Calculated properties

At the ωB97X-D3(BJ) level, gaseous (CH2SiH3)2⁺ (doublet, cation of: 1,4-disilabutane) shows a Hirshfeld charge per SiH3 group of 0.37 e, a Hirshfeld charge per CH2 group of 0.13 e, a Hirshfeld spin population of each SiH3 fragment of 0.21 and a Hirshfeld spin population of each CH2 fragment of 0.29.